orthorhombic GaLaSe2 (space group Pmc21) by r2SCAN + SOC -> hole-band spin splitting 2 meV, α (VB spin splitting) 0.08 eV Å, conduction-band spin splitting Δc 23 meV
trigonal CeRb2Cl6 (space group P-3m1) by r2SCAN + SOC -> hole-band spin splitting 0.00 meV, α (VB spin splitting) 0.00 eV Å, conduction-band spin splitting Δc 0.00 meV, conduction-band spin-splitting coefficient α 0.00 eV Å
orthorhombic PaPdKS3 (space group Cmcm) by r2SCAN + SOC -> hole-band spin splitting 0.00 meV, α (VB spin splitting) 0.00 eV Å, conduction-band spin splitting Δc 0.00 meV, conduction-band spin-splitting coefficient α 0.00 eV Å
monoclinic AgCsP2O6 (space group P21/c) by r2SCAN + SOC -> hole-band spin splitting 0.00 meV, α (VB spin splitting) 0.00 eV Å, conduction-band spin splitting Δc 0.00 meV, conduction-band spin-splitting coefficient α 0.00 eV Å
cubic InKFr2Cl6 (space group Fm-3m) by r2SCAN + SOC -> hole-band spin splitting 0.00 meV, α (VB spin splitting) 0.00 eV Å, conduction-band spin splitting Δc 0.00 meV, conduction-band spin-splitting coefficient α 0.00 eV Å
C2H8Br2N2Zn (space group Ima2) by r2SCAN + SOC -> hole-band spin splitting 28 meV, α (VB spin splitting) 0.16 eV Å, conduction-band spin splitting Δc 3 meV
monoclinic Zn3NaCsO4 (space group Cm) by r2SCAN + SOC -> hole-band spin splitting 0.00 meV, α (VB spin splitting) 0.07 eV Å, conduction-band spin splitting Δc 0.00 meV
monoclinic HfTl2I4Br2 (space group C2/m) by r2SCAN + SOC -> hole-band spin splitting 0.00 meV, α (VB spin splitting) 0.00 eV Å, conduction-band spin splitting Δc 0.00 meV, conduction-band spin-splitting coefficient α 0.00 eV Å
Tl2HfI4Cl2 (space group C2/m) by r2SCAN + SOC -> hole-band spin splitting 0.00 meV, α (VB spin splitting) 0.00 eV Å, conduction-band spin splitting Δc 0.00 meV, conduction-band spin-splitting coefficient α 0.00 eV Å
tetragonal Na2NiN6H14 (space group I4/m) by r2SCAN + SOC -> hole-band spin splitting 0.00 meV, α (VB spin splitting) 0.00 eV Å, conduction-band spin splitting Δc 0.00 meV, conduction-band spin-splitting coefficient α 0.00 eV Å
triclinic AgPdI3O9 (space group P-1) by r2SCAN + SOC -> hole-band spin splitting 0.00 meV, α (VB spin splitting) 0.00 eV Å, conduction-band spin splitting Δc 0.00 meV, conduction-band spin-splitting coefficient α 0.00 eV Å
triclinic C13H11NSSe (space group P-1) by r2SCAN + SOC -> hole-band spin splitting 0.00 meV, α (VB spin splitting) 0.00 eV Å, conduction-band spin splitting Δc 0.00 meV, conduction-band spin-splitting coefficient α 0.00 eV Å
B2 AuCs by r2SCAN + SOC -> hole-band spin splitting 0.00 meV, α (VB spin splitting) 0.00 eV Å, conduction-band spin splitting Δc 0.00 meV, conduction-band spin-splitting coefficient α 0.00 eV Å
Cs2AsBr5 (space group I4mm) by r2SCAN + SOC -> hole-band spin splitting 7 meV, α (VB spin splitting) 0.14 eV Å, conduction-band spin splitting Δc 0.00 meV, conduction-band spin-splitting coefficient α 0.12 eV Å
rhombohedral SnSrSe2 (space group R-3m) by r2SCAN + SOC -> hole-band spin splitting 0.00 meV, α (VB spin splitting) 0.00 eV Å, conduction-band spin splitting Δc 0.00 meV, conduction-band spin-splitting coefficient α 0.00 eV Å
monoclinic Sr2SiO4 (space group P21/m) by r2SCAN + SOC -> hole-band spin splitting 0.00 meV, α (VB spin splitting) 0.00 eV Å, conduction-band spin splitting Δc 0.00 meV, conduction-band spin-splitting coefficient α 0.00 eV Å